Computed values

Within r2SCAN, tetragonal RuFeV<sub>4</sub> in P4/mmm, #123 is found to have a magnetisation of 0.049 T and a spin polarisation at Fermi level of 14 %.
Ba3GaBi3 in Cmce was studied in r²SCAN+rVV10, where its distance to the next valence band equals 0.00 eV.